{"compound": "Ca4Ag4Bi3Sb", "space_group": "Pm", "method": "PBEsol", "energy of mixing from CaAgSb and CaAgBi in the Pnma structure [meV/atom]": 1.573}